| Compound | Space group | Functional | Remark | Energy of mixing from InS and InSe in the R-3m structure [meV/atom] |
|---|---|---|---|---|
| In2SeS | P2/m | r²SCAN+rVV10 | doubtful: it includes the strain energy of another functional's geometry | 2.883 |